DFT results

Within DFT (r2SCAN), the recoil ejection of Cl from the surface of H-passivated Si(111) (initially one H per top-layer Si) with HCl added at a coverage of 1.7 nm⁻² (Cl atom 0.26 Å below the topmost atom, with 1 Cl-Si bond to the surface, recoil along the outward surface normal, 1.15 nm² cell, 0 K) is found to have a length of the Cl-Si bond anchoring it to the surface prior to recoil of 2.08 Å and a net Bader charge of the kicked chlorine atom prior to recoil of -0.75 e.